At the HSE12 level, Ta₄Nb₄Mo in I4/mmm, No. 139 shows a density of states within about 0.2 eV of the Fermi energy of 0.924 states/eV per atom. According to DFT-LDA, arsenic-site antimony (Sb_{As}) in In₄P₃As in Pmm2, No. 25 (1 in every 4 substituted) has a computed energy gap between occupied and unoccupied states of 0.154 eV.